DFT results

Formula & Symmetry & Theory & Calculated E$_{gap}$ [eV] & measured \\
\hline
TeO$_2$ & Fdd2 & MGGAC & 4.1 & TeO2 (α, P41212): optical gap 3.75 eV \\